Simulation summary

Formula	Space group	System	Method	Remark	Result
PtVS4	P2/m	at 2 GPa	PBE+D3(BJ)	-	longest distance from Pt to its first shell of neighbours 2.404 Å; change in volume -3.588 %
PtTi3Si4	Pm	+3% biaxial strain in the (001) plane	DFT (PBEsol)	doubtful	longest distance from Pt to its first shell of neighbours 2.734 Å
Al6Cu3Pt	Pm	+1% uniaxial strain along [001]	DFT (PBEsol)	-	longest distance from Pt to its first shell of neighbours 2.912 Å; mean transverse strain -0.300 %
PdPtSi	Pm	+2.25% biaxial strain in the (001) plane	DFT (PBEsol)	-	longest distance from Pt to its first shell of neighbours 2.926 Å; strain normal to the (001) plane -3.069 %
PtHfS4	P2/m	-2% uniaxial strain along [100]	PBE+D3(BJ)	-	longest distance from Pt to its first shell of neighbours 2.439 Å; mean transverse strain 0.263 %
IrPtSi2	P21/m	+0.5% biaxial strain in the (010) plane	DFT (PBEsol)	-	longest distance from Pt to its first shell of neighbours 3.010 Å; strain normal to the (010) plane -0.468 %
Ni3PtGe2Si2	Pm	+1.5% biaxial strain in the (001) plane	DFT (PBE)	-	longest distance from Pt to its first shell of neighbours 2.971 Å; strain normal to the (001) plane -1.451 %
ordered PtGe0.25Si0.75	Pm	+1% uniaxial strain along [010]	DFT (PBEsol)	-	longest distance from Pt to its first shell of neighbours 2.980 Å; mean transverse strain -0.390 %